Simulation summary

Within DLPNO-CCSD(T)/CBS//B3LYP-D4 plus ωB97M-V/SMD solvation with no outer waters, [Rh(H<sub>2</sub>O)<sub>6</sub>]^3+ + C<sub>2</sub>O<sub>4</sub>^2- = [Rh(C<sub>2</sub>O<sub>4</sub>)(H<sub>2</sub>O)<sub>4</sub>]^+ + 2 H<sub>2</sub>O (aqueous) (ligand, in any protonation state: oxalate) (remark: the same calculation in ωB97M-V/SMD missed its lab check; the method's mean absolute error on like measurements is 9.5 log units) is found to have a log10 of the complex formation constant at 25 °C of 33.3.
Within ωB97M-V/C-PCM//B3LYP-D4 with no outer waters, the addition of one C<sub>2</sub>H<sub>4</sub>NO<sub>2</sub>⁻ ligand to [Fe(C<sub>2</sub>H<sub>4</sub>NO<sub>2</sub>)<sub>2</sub>(H<sub>2</sub>O)<sub>2</sub>]⁺ in water to form neutral [Fe(C<sub>2</sub>H<sub>4</sub>NO<sub>2</sub>)<sub>3</sub>] with loss of 2 H<sub>2</sub>O (ligand, in any protonation state: glycinate) (remark: the same calculation in ωB97M-V/SMD missed its lab check) is found to have a log10 of the complex formation constant at 25 °C of 21.0.
the aqueous equilibrium [Sc(H2O)7]³⁺ + C10H12N2O8⁴⁻ ⇌ [Sc(C10H12N2O8)(H2O)]⁻ + 6 H2O (ligand, in any protonation state: ethylenediaminetetraacetate) was studied in ωB97M-V/SMD//B3LYP-D4 with no outer waters (remark: this method missed its lab check; the method's mean absolute error on like measurements is 9.3 log units), where its log10 of the complex formation constant at 25 °C equals 62.6 and its standard Gibbs free energy change for the reaction at 25 °C equals -357.5 kJ/mol.
Within PBE0-D3(BJ)/SMD//B3LYP-D4 with no outer waters, the aqueous-phase ligand exchange [Sn(C<sub>3</sub>H<sub>2</sub>O<sub>4</sub>)(H<sub>2</sub>O)<sub>2</sub>] + C<sub>3</sub>H<sub>2</sub>O<sub>4</sub>²⁻ → [Sn(C<sub>3</sub>H<sub>2</sub>O<sub>4</sub>)<sub>2</sub>]²⁻ + 2 H<sub>2</sub>O (ligand, in any protonation state: malonate) (remark: the same calculation in ωB97M-V/SMD missed its lab check; the method's mean absolute error on like measurements is 10.0 log units) is found to have a log10 of the complex formation constant at 25 °C of 11.1.